SOGGA predicts that cubic Co3GaC (#221) has a density of states within about 0.4 eV of the Fermi level of 0.788 states/eV per atom.
AM05 gives tetragonal Nb4W5Mo(110) surface (#123) (9.0 Å film) (remark: doubtful: it includes the strain energy of another functional's geometry) a surface energy of 3.2 J/m².
HSE06 hybrid DFT gives orthorhombic YHfNi2Al4(010) surface (#38) (4.1 Å film) a work function of 4.1 eV.
DFT (PBEsol) predicts that the (110) surface of CuIn2Sn2 (C2/c) (11.2 Å film) (remark: doubtful) has a density of states within about 0.2 eV of the Fermi level of 0.410 states/eV per atom.